chromium nitride (CrN) in I4/m, no. 87, chromium-site tungsten, 1 out of 12 by PBEsol+DMFT => largest lasting magnetic moment of any d shell in the paramagnetic regime 0.392 Bohr magnetons, largest equal-time local magnetic moment of any d shell 1.962 Bohr magnetons
Hf2NbAl in Cmcm, no. 63, (0 1 0) surface, slab thickness = 4.9 Å by PBEsol+DMFT => largest lasting magnetic moment of any d shell in the paramagnetic regime 0.075 Bohr magnetons, largest equal-time local magnetic moment of any d shell 1.756 Bohr magnetons, quasiparticle mass enhancement factor m*/mb 1.033
Co2Pt2PdNi in P4mm, no. 99 by PBEsol+DMFT => largest lasting magnetic moment of any d shell in the paramagnetic regime 1.578 Bohr magnetons, largest equal-time local magnetic moment of any d shell 1.892 Bohr magnetons
Ta2MoPd in P4/mmm by PBEsol+DMFT => largest lasting magnetic moment of any d shell in the paramagnetic regime 0.032 Bohr magnetons, largest equal-time local magnetic moment of any d shell 1.670 Bohr magnetons, quasiparticle mass enhancement factor m*/mb 1.022
Rh3CoAl4 in P4/mmm, Ga substituting for Al (8-fold site), 1 in 16 by PBEsol+DMFT => largest lasting magnetic moment of any d shell in the paramagnetic regime 0.258 Bohr magnetons, largest equal-time local magnetic moment of any d shell 1.355 Bohr magnetons
MnFe3Se4 in P-42m, no. 111, selenium-site arsenic, 1 out of 16 by PBEsol+DMFT => largest lasting magnetic moment of any d shell in the paramagnetic regime 1.910 Bohr magnetons, largest equal-time local magnetic moment of any d shell 2.559 Bohr magnetons
Sc3Rh2 in P-3m1, no. 164 by PBEsol+DMFT => largest lasting magnetic moment of any d shell in the paramagnetic regime 0.028 Bohr magnetons, largest equal-time local magnetic moment of any d shell 1.159 Bohr magnetons, quasiparticle mass enhancement factor m*/mb 1.007
BaFe2F8 in C2, no. 5 by PBEsol+DMFT => largest lasting magnetic moment of any d shell in the paramagnetic regime 4.803 Bohr magnetons, largest equal-time local magnetic moment of any d shell 4.821 Bohr magnetons
Pt2PdF9 in P321, no. 150, neutral vacancy on the platinum sublattice, cell size N_atoms = 36 by PBEsol+DMFT => largest lasting magnetic moment of any d shell in the paramagnetic regime 1.392 Bohr magnetons, largest equal-time local magnetic moment of any d shell 1.589 Bohr magnetons
HfPtNiIn in F-43m, no. 216, (1 1 0) surface, slab thickness = 4.5 Å by PBEsol+DMFT => largest lasting magnetic moment of any d shell in the paramagnetic regime 0.049 Bohr magnetons, largest equal-time local magnetic moment of any d shell 1.005 Bohr magnetons, quasiparticle mass enhancement factor m*/mb 1.075
InCrO3 in R-3, no. 148, (10-11) surface, slab thickness = 8.6 Å by PBEsol+DMFT => largest lasting magnetic moment of any d shell in the paramagnetic regime 2.891 Bohr magnetons, largest equal-time local magnetic moment of any d shell 3.050 Bohr magnetons
CaGe2O5 in Pbam, Ni substituting for Ge (6-fold site), 1 in 8 by PBEsol+DMFT => largest lasting magnetic moment of any d shell in the paramagnetic regime 0.000 Bohr magnetons, largest equal-time local magnetic moment of any d shell 1.174 Bohr magnetons
SnCuCr4Se8 in I-4m2, no. 119, selenium-site chlorine (next to 3 Cr and 1 Cu), 1 out of 16 by PBEsol+DMFT => largest lasting magnetic moment of any d shell in the paramagnetic regime 3.539 Bohr magnetons, largest equal-time local magnetic moment of any d shell 3.727 Bohr magnetons
Ir2Cu2SO5 in Cm, no. 8 by PBEsol+DMFT => largest lasting magnetic moment of any d shell in the paramagnetic regime 0.007 Bohr magnetons, largest equal-time local magnetic moment of any d shell 0.308 Bohr magnetons, quasiparticle mass enhancement factor m*/mb 1.001
rock-salt SnSe in Fm-3m, Co substituting for Sn, 12.5% Co by PBEsol+DMFT => largest lasting magnetic moment of any d shell in the paramagnetic regime 1.833 Bohr magnetons, largest equal-time local magnetic moment of any d shell 1.923 Bohr magnetons
Fe4As4SbP3 in Cm, no. 8 by PBEsol+DMFT => largest lasting magnetic moment of any d shell in the paramagnetic regime 0.293 Bohr magnetons, largest equal-time local magnetic moment of any d shell 1.644 Bohr magnetons
BaTi4O6 in P4/mmm by PBEsol+DMFT => largest lasting magnetic moment of any d shell in the paramagnetic regime 0.251 Bohr magnetons, largest equal-time local magnetic moment of any d shell 1.464 Bohr magnetons
CoPd2Ni5 in Immm, (001) surface, 7.5 Å film by PBEsol+DMFT => largest lasting magnetic moment of any d shell in the paramagnetic regime 1.316 Bohr magnetons, largest equal-time local magnetic moment of any d shell 1.781 Bohr magnetons, quasiparticle mass enhancement factor m*/mb 2.971
LaFe5Al7 in C2 by PBEsol+DMFT => largest lasting magnetic moment of any d shell in the paramagnetic regime 1.583 Bohr magnetons, largest equal-time local magnetic moment of any d shell 2.216 Bohr magnetons
NbAu2 in I4/mmm, no. 139 by PBEsol+DMFT => largest lasting magnetic moment of any d shell in the paramagnetic regime 0.140 Bohr magnetons, largest equal-time local magnetic moment of any d shell 1.767 Bohr magnetons, quasiparticle mass enhancement factor m*/mb 1.102
Ca3CrN3 in Cmcm, no. 63, (0 0 1) surface, slab thickness = 5.0 Å by PBEsol+DMFT => largest lasting magnetic moment of any d shell in the paramagnetic regime 0.836 Bohr magnetons, largest equal-time local magnetic moment of any d shell 1.899 Bohr magnetons
fluorite-type CoSi2 in Fm-3m by PBEsol+DMFT => largest lasting magnetic moment of any d shell in the paramagnetic regime 0.000 Bohr magnetons, largest equal-time local magnetic moment of any d shell 1.273 Bohr magnetons, quasiparticle mass enhancement factor m*/mb 1.107
H4MnPO5F in P-1, Fe substituting for Mn, 1 in 4 by PBEsol+DMFT => largest lasting magnetic moment of any d shell in the paramagnetic regime 4.872 Bohr magnetons, largest equal-time local magnetic moment of any d shell 4.885 Bohr magnetons
Na2ScCrO4 in P2/m, no. 10 by PBEsol+DMFT => largest lasting magnetic moment of any d shell in the paramagnetic regime 2.931 Bohr magnetons, largest equal-time local magnetic moment of any d shell 3.070 Bohr magnetons